First-principles data

* ZrNb2Al4 (space group I4/mmm): r2SCAN lattice parameter a 6.728 Å, lattice parameter c 5.419 Å, theoretical density 5.212 g/cc, mean nearest-neighbour distance 2.688 Å, average distance from Zr to its 4 nearest neighbors 2.902 Å
* In4Ga3P3As4 (space group Cm), Zn on the In site (next to 3 As and 1 P), site fraction 1/12: r2SCAN substitution energy E_sub 0.4 eV
* ordered InP0.2As0.8 (space group I4/mmm): r2SCAN lattice parameter a 3.986 Å, lattice parameter c 28.34 Å, theoretical density 6.674 g/cc, mean nearest-neighbour distance 2.795 Å, shortest interatomic distance 2.745 Å
* Ti6NbMoCo4 (space group I4/mmm): AM05 electronic density of states near the Fermi level (within about 0.4 eV) 1.023 states/eV per atom
* La4H8BrCl3 (space group Pm): vdW-DF-cx (remark: doubtful: it includes the strain energy of another functional's geometry) formation energy -1.4 eV atom⁻¹
* KNO2(001) (space group P21/c), 16.8-Å-thick slab: r2SCAN E_vac − E_CBM 2.6 eV
* ordered Sc2In0.5Al0.5, film, in (11-20) orientation,, thickness ≈ 7 Å, Ga substituted for the outermost Al: LDA calculated bandgap energy 0.0 eV
* Mo2VReTe8 (space group Imm2), neutral interstitial Mo, supercell size: 24 atoms: MS1 (remark: doubtful: the moment doesn't fit the electron count, so bands are partly filled on this k-mesh) total spin magnetic moment of the cell 1.003 μ_B, maximum site-projected spin moment 1.436 μ_B
* TaPd9Zn2 (space group P4/mmm): r2SCAN+SOC electronic density of states near the Fermi level (within about 0.4 eV) 0.678 states/eV per atom
* Rh7Ga (space group Fm-3m), neutral interstitial B, gallium-rich, 32 atoms/cell: TM (remark: doubtful: it includes the strain energy of another functional's geometry) defect formation energy 0.4 eV
* Cs2RbAsF6(110) (space group Fm-3m), 10.0-Å-thick slab: r2SCAN calculated minimum direct energy gap 4.176 eV
* Hf2N (space group P-3m1): r2SCAN+SOC electronic density of states near the Fermi level (within about 0.2 eV) 0.681 states/eV per atom, avg. Fermi velocity vF 3.385 10⁵ m/s